Calculated properties

transition-state theory with Eckart tunneling on PBE0-D3(BJ)//ωB97X-D3(BJ) gives the gas-phase abstraction MoCp2Cl2 + CH3 → MoCp2Cl + CH3Cl (remark: not checked against measurements) a log10(k$_{∞}$/cm³ molecule⁻¹ s⁻¹) at 100 °C of -17.8, a log10(k$_{∞}$/cm³ molecule⁻¹ s⁻¹) at 200 °C of -16.9, a log10(k$_{∞}$/cm³ molecule⁻¹ s⁻¹) at 300 °C of -16.3 and a log10(k$_{∞}$/cm³ molecule⁻¹ s⁻¹) at 400 °C of -15.8.

transition-state theory with Eckart tunneling on PW6B95-D3(BJ)//ωB97X-D3(BJ) gives the gas-phase protolysis TaH3Cp2 + CH3C(O)OH → TaH2(CH3C(O)O)Cp2 + H2 (remark: the same calculation in ωB97M-V missed its lab check on rates; part of the path wasn't followed, so the barrier may be higher) a log10(k$_{∞}$/cm³ molecule⁻¹ s⁻¹) at 100 °C of -26.4, a log10(k$_{∞}$/cm³ molecule⁻¹ s⁻¹) at 200 °C of -24.0, a log10(k$_{∞}$/cm³ molecule⁻¹ s⁻¹) at 300 °C of -22.4 and a log10(k$_{∞}$/cm³ molecule⁻¹ s⁻¹) at 400 °C of -21.2.

transition-state theory with Eckart tunneling on PBE0-D3(BJ)//ωB97X-D3(BJ) gives the gas-phase ligand-exchange reaction Al(CH$_{3}$)$_{2}$Cl + TiCl$_{4}$ → Al(CH$_{3}$)Cl$_{2}$ + Ti(CH$_{3}$)Cl$_{3}$ (remark: not checked against measurements; part of the path wasn't followed, so the barrier may be higher; overstated, as the saddle lies below the reactants) a log10(k$_{∞}$/cm³ molecule⁻¹ s⁻¹) at 100 °C of -14.9, a log10(k$_{∞}$/cm³ molecule⁻¹ s⁻¹) at 200 °C of -14.9, a log10(k$_{∞}$/cm³ molecule⁻¹ s⁻¹) at 300 °C of -14.8 and a log10(k$_{∞}$/cm³ molecule⁻¹ s⁻¹) at 400 °C of -14.7.

transition-state theory with Eckart tunneling on PBE0-D3(BJ)//ωB97X-D3(BJ) predicts that the gas-phase ligand-exchange reaction WOF$_{4}$ + SiH(CH$_{3}$)$_{3}$ → WH(O)F$_{3}$ + SiF(CH$_{3}$)$_{3}$ (remark: not checked against measurements) has a log10(k$_{∞}$/cm³ molecule⁻¹ s⁻¹) at 100 °C of -23.1, a log10(k$_{∞}$/cm³ molecule⁻¹ s⁻¹) at 200 °C of -21.3, a log10(k$_{∞}$/cm³ molecule⁻¹ s⁻¹) at 300 °C of -20.2 and a log10(k$_{∞}$/cm³ molecule⁻¹ s⁻¹) at 400 °C of -19.4.

transition-state theory with Eckart tunneling on PW6B95-D3(BJ)//ωB97X-D3(BJ) gives the gas-phase protolysis NiCp2 + HBr → NiCpBr + CpH (remark: the same calculation in ωB97M-V missed its lab check on rates; part of the path wasn't followed, so the barrier may be higher) a log10(k$_{∞}$/cm³ molecule⁻¹ s⁻¹) at 100 °C of -21.7, a log10(k$_{∞}$/cm³ molecule⁻¹ s⁻¹) at 200 °C of -19.8, a log10(k$_{∞}$/cm³ molecule⁻¹ s⁻¹) at 300 °C of -18.5 and a log10(k$_{∞}$/cm³ molecule⁻¹ s⁻¹) at 400 °C of -17.6.

transition-state theory with Eckart tunneling on PW6B95-D3(BJ)//ωB97X-D3(BJ) predicts that the gas-phase ligand exchange Co(CH2CHCH2)(CO)3 + TiCl4 → CoCl(CO)3 + Ti(CH2CHCH2)Cl3 (remark: not checked against measurements; needs a change of spin, so may be far slower; another path, which needs no crossing of spins, may set the rate) has a decadic logarithm of the infinite-pressure rate coefficient in cm³ s⁻¹ molecule⁻¹ for the triplet route at 100 °C of -24.4, a decadic logarithm of the infinite-pressure rate coefficient in cm³ s⁻¹ molecule⁻¹ for the triplet route at 200 °C of -22.0, a decadic logarithm of the infinite-pressure rate coefficient in cm³ s⁻¹ molecule⁻¹ for the triplet route at 300 °C of -20.5 and a decadic logarithm of the infinite-pressure rate coefficient in cm³ s⁻¹ molecule⁻¹ for the triplet route at 400 °C of -19.4.

transition-state theory with Eckart tunneling on ωB97M-V//ωB97X-D3(BJ) predicts that the gas-phase protolysis MnCp2 + PH3 → Mn(PH2)Cp + CpH (remark: this method missed its lab check on rates; a ground state's spin is unsure) has a log10(k$_{∞}$/cm³ molecule⁻¹ s⁻¹) at 100 °C of -27.8, a log10(k$_{∞}$/cm³ molecule⁻¹ s⁻¹) at 200 °C of -24.8, a log10(k$_{∞}$/cm³ molecule⁻¹ s⁻¹) at 300 °C of -22.7 and a log10(k$_{∞}$/cm³ molecule⁻¹ s⁻¹) at 400 °C of -21.2.

transition-state theory with Eckart tunneling on ωB97M-V//ωB97X-D3(BJ) predicts that the gas-phase protolysis Hf(N(CH3)2)3Cp + HCOOH → Hf(N(CH3)2)3(HCOO) + CpH (remark: this method missed its lab check on rates; part of the path wasn't followed, so the barrier may be higher) has a log10(k$_{∞}$/cm³ molecule⁻¹ s⁻¹) at 100 °C of -22.6, a log10(k$_{∞}$/cm³ molecule⁻¹ s⁻¹) at 200 °C of -21.2, a log10(k$_{∞}$/cm³ molecule⁻¹ s⁻¹) at 300 °C of -20.2 and a log10(k$_{∞}$/cm³ molecule⁻¹ s⁻¹) at 400 °C of -19.4.

transition-state theory with Eckart tunneling on r2SCAN-D4//ωB97X-D3(BJ) gives the gas-phase ligand-exchange reaction Ti(CH$_{3}$CH(CH$_{3}$)O)4 + Si$_{2}$H$_{6}$ → TiH(CH$_{3}$CH(CH$_{3}$)O)3 + CH$_{3}$CH(CH$_{3}$)OSiH$_{2}$SiH$_{3}$ (remark: not checked against measurements) a log10(k$_{∞}$/cm³ molecule⁻¹ s⁻¹) at 100 °C of -23.0, a log10(k$_{∞}$/cm³ molecule⁻¹ s⁻¹) at 200 °C of -21.5, a log10(k$_{∞}$/cm³ molecule⁻¹ s⁻¹) at 300 °C of -20.5 and a log10(k$_{∞}$/cm³ molecule⁻¹ s⁻¹) at 400 °C of -19.8.

transition-state theory with Eckart tunneling on ωB97M-V//ωB97X-D3(BJ) predicts that the gas-phase protolysis Si(CH3)3(N(CH3)2) + CH3SH → Si(CH3)3(SCH3) + HN(CH3)2 (remark: this method missed its lab check on rates; part of the path wasn't followed, so the barrier may be higher) has a log10(k$_{∞}$/cm³ molecule⁻¹ s⁻¹) at 100 °C of -27.6, a log10(k$_{∞}$/cm³ molecule⁻¹ s⁻¹) at 200 °C of -25.1, a log10(k$_{∞}$/cm³ molecule⁻¹ s⁻¹) at 300 °C of -23.4 and a log10(k$_{∞}$/cm³ molecule⁻¹ s⁻¹) at 400 °C of -22.2.

transition-state theory with Eckart tunneling on PBE0-D3(BJ)//ωB97X-D3(BJ) gives the gas-phase oxidative addition of Cl$_{2}$ to RhH(CO)$_{3}$ to form RhHCl$_{2}$(CO)$_{3}$ (remark: the same calculation in ωB97M-V missed its lab check on rates; spin-contaminated; may be far slower at low pressure) a log10(k$_{∞}$/cm³ molecule⁻¹ s⁻¹) at 100 °C of -21.9, a log10(k$_{∞}$/cm³ molecule⁻¹ s⁻¹) at 200 °C of -20.4, a log10(k$_{∞}$/cm³ molecule⁻¹ s⁻¹) at 300 °C of -19.3 and a log10(k$_{∞}$/cm³ molecule⁻¹ s⁻¹) at 400 °C of -18.4.

transition-state theory with Eckart tunneling on r2SCAN-D4//ωB97X-D3(BJ) gives the gas-phase reaction WO$_{2}$(NH$_{2}$)Cl + NH$_{3}$ → WO$_{2}$(NH$_{2}$)$_{2}$ + HCl (remark: the same calculation in ωB97M-V missed its lab check on rates) a log10(k$_{∞}$/cm³ molecule⁻¹ s⁻¹) at 100 °C of -20.4, a log10(k$_{∞}$/cm³ molecule⁻¹ s⁻¹) at 200 °C of -19.0, a log10(k$_{∞}$/cm³ molecule⁻¹ s⁻¹) at 300 °C of -18.0 and a log10(k$_{∞}$/cm³ molecule⁻¹ s⁻¹) at 400 °C of -17.2.

transition-state theory with Eckart tunneling on r2SCAN-D4//ωB97X-D3(BJ) gives the gas-phase oxidative addition of CH$_{3}$CH$_{2}$I to Pt(PF$_{3}$)$_{3}$ to form Pt(C$_{2}$H$_{5}$)I(PF$_{3}$)$_{3}$ (remark: the same calculation in ωB97M-V missed its lab check on rates; may be far slower at low pressure; backside and radical paths weren't searched) a log10(k$_{∞}$/cm³ molecule⁻¹ s⁻¹) at 100 °C of -27.8, a log10(k$_{∞}$/cm³ molecule⁻¹ s⁻¹) at 200 °C of -25.1, a log10(k$_{∞}$/cm³ molecule⁻¹ s⁻¹) at 300 °C of -23.4 and a log10(k$_{∞}$/cm³ molecule⁻¹ s⁻¹) at 400 °C of -22.2.

transition-state theory with Eckart tunneling on ωB97M-V//ωB97X-D3(BJ) gives the gas-phase abstraction Rh(MeCp)(chd) + CH3 → Rh(cyclo[CH2CHCHCHCHCH])(MeCp) + CH4 (chd: 1,3-cyclohexadiene) (remark: not checked against measurements) a log10(k$_{∞}$/cm³ molecule⁻¹ s⁻¹) at 100 °C of -17.3, a log10(k$_{∞}$/cm³ molecule⁻¹ s⁻¹) at 200 °C of -16.5, a log10(k$_{∞}$/cm³ molecule⁻¹ s⁻¹) at 300 °C of -15.9 and a log10(k$_{∞}$/cm³ molecule⁻¹ s⁻¹) at 400 °C of -15.5.

transition-state theory with Eckart tunneling on PW6B95-D3(BJ)//ωB97X-D3(BJ) predicts that the gas-phase reaction Pt(NH$_{2}$)$_{2}$F$_{4}$ + NH$_{3}$ → Pt(NH$_{2}$)$_{3}$F$_{3}$ + HF (remark: the same calculation in ωB97M-V missed its lab check on rates; spin-contaminated; a species has a lower, rearranged form; part of the path wasn't followed, so the barrier may be higher) has a log10(k$_{∞}$/cm³ molecule⁻¹ s⁻¹) at 100 °C of -24.1, a log10(k$_{∞}$/cm³ molecule⁻¹ s⁻¹) at 200 °C of -22.1, a log10(k$_{∞}$/cm³ molecule⁻¹ s⁻¹) at 300 °C of -20.8 and a log10(k$_{∞}$/cm³ molecule⁻¹ s⁻¹) at 400 °C of -19.9.

transition-state theory with Eckart tunneling on r2SCAN-D4//ωB97X-D3(BJ) (ωB97X-V for some structures) gives the gas-phase reaction MoO2(acac)2 + SiH3NHSiH3 → MoO2(N(SiH3)2)(acac) + Hacac (second reactant: a molecular model of an imide bridge; surface modeled: silicon nitride; Hacac: acetylacetone (enol), acac: acetylacetonate) (remark: not checked against measurements) a log10(k$_{∞}$/cm³ molecule⁻¹ s⁻¹) at 100 °C of -18.4, a log10(k$_{∞}$/cm³ molecule⁻¹ s⁻¹) at 200 °C of -17.8, a log10(k$_{∞}$/cm³ molecule⁻¹ s⁻¹) at 300 °C of -17.4 and a log10(k$_{∞}$/cm³ molecule⁻¹ s⁻¹) at 400 °C of -17.1.

transition-state theory with Eckart tunneling on PBE0-D3(BJ)//ωB97X-D3(BJ) gives the gas-phase ligand-exchange reaction Ta(N(CH$_{3}$)$_{2}$)5 + SiH$_{2}$Cl$_{2}$ → TaH(N(CH$_{3}$)$_{2}$)4 + SiHCl$_{2}$N(CH$_{3}$)$_{2}$ (remark: not checked against measurements; overstated, as the saddle lies below the reactants) a log10(k$_{∞}$/cm³ molecule⁻¹ s⁻¹) at 100 °C of -18.4, a log10(k$_{∞}$/cm³ molecule⁻¹ s⁻¹) at 200 °C of -18.3, a log10(k$_{∞}$/cm³ molecule⁻¹ s⁻¹) at 300 °C of -18.1 and a log10(k$_{∞}$/cm³ molecule⁻¹ s⁻¹) at 400 °C of -18.0.

transition-state theory with Eckart tunneling on PBE0-D3(BJ)//ωB97X-D3(BJ) gives the gas-phase reaction WOF$_{2}$I$_{2}$ + HI → WOFI$_{3}$ + HF (remark: the same calculation in ωB97M-V missed its lab check on rates) a log10(k$_{∞}$/cm³ molecule⁻¹ s⁻¹) at 100 °C of -22.1, a log10(k$_{∞}$/cm³ molecule⁻¹ s⁻¹) at 200 °C of -20.3, a log10(k$_{∞}$/cm³ molecule⁻¹ s⁻¹) at 300 °C of -19.1 and a log10(k$_{∞}$/cm³ molecule⁻¹ s⁻¹) at 400 °C of -18.2.

transition-state theory with Eckart tunneling on PBE0-D3(BJ)//ωB97X-D3(BJ) predicts that gas-phase ligand exchange between IrCl₃ and SiH₂Cl₂ to form IrHCl₂ and SiHCl₃ (remark: not checked against measurements; overstated, as the saddle lies below the reactants; strong spin-orbit coupling is left out) has a log10(k$_{∞}$/cm³ molecule⁻¹ s⁻¹) at 100 °C of -9.6, a log10(k$_{∞}$/cm³ molecule⁻¹ s⁻¹) at 200 °C of -9.5, a log10(k$_{∞}$/cm³ molecule⁻¹ s⁻¹) at 300 °C of -9.5 and a log10(k$_{∞}$/cm³ molecule⁻¹ s⁻¹) at 400 °C of -9.7.

transition-state theory with Eckart tunneling on CCSD(T)//ωB97X-D3(BJ) gives the oxidative addition IrCl₃(g) + N₂H₄(g) → Ir(NH₂)₂Cl₃(g) (remark: the same calculation in ωB97M-V missed its lab check on rates; needs a change of spin, so may be far slower; overstated, as the saddle lies below the reactants; may be far slower at low pressure; strong spin-orbit coupling is left out; its basis overbinds saddles with such heavy atoms, so the barrier is probably too low) a decadic logarithm of the infinite-pressure rate coefficient in cm³ s⁻¹ molecule⁻¹ for the triplet route at 100 °C of -9.8, a decadic logarithm of the infinite-pressure rate coefficient in cm³ s⁻¹ molecule⁻¹ for the triplet route at 200 °C of -10.7, a decadic logarithm of the infinite-pressure rate coefficient in cm³ s⁻¹ molecule⁻¹ for the triplet route at 300 °C of -11.4 and a decadic logarithm of the infinite-pressure rate coefficient in cm³ s⁻¹ molecule⁻¹ for the triplet route at 400 °C of -11.8.

transition-state theory with Eckart tunneling on ωB97M-V//ωB97X-D3(BJ) predicts that the gas-phase ligand exchange Al(CH3CH(CH3)O)(CH3)2 + GeH4 → AlH(CH3)2 + GeH3OCH(CH3)2 (remark: not checked against measurements; in ωB97M-V at 300 °C it's limited by the products' separation, so only an upper bound) has a log10(k$_{∞}$/cm³ molecule⁻¹ s⁻¹) at 100 °C of -25.4, a log10(k$_{∞}$/cm³ molecule⁻¹ s⁻¹) at 200 °C of -21.7, a log10(k$_{∞}$/cm³ molecule⁻¹ s⁻¹) at 300 °C of -19.5 and a log10(k$_{∞}$/cm³ molecule⁻¹ s⁻¹) at 400 °C of -18.4.

transition-state theory with Eckart tunneling on CCSD(T)//ωB97X-D3(BJ) predicts that the gas-phase reaction Pt(CH$_{3}$)(NH$_{2}$)(CO)$_{2}$ + NH$_{3}$ → Pt(NH$_{2}$)$_{2}$(CO)$_{2}$ + CH$_{4}$ (remark: the same calculation in ωB97M-V missed its lab check on rates; its basis overbinds saddles with such heavy atoms, so the barrier is probably too low) has a log10(k$_{∞}$/cm³ molecule⁻¹ s⁻¹) at 100 °C of -43.1, a log10(k$_{∞}$/cm³ molecule⁻¹ s⁻¹) at 200 °C of -37.0, a log10(k$_{∞}$/cm³ molecule⁻¹ s⁻¹) at 300 °C of -32.9 and a log10(k$_{∞}$/cm³ molecule⁻¹ s⁻¹) at 400 °C of -30.0.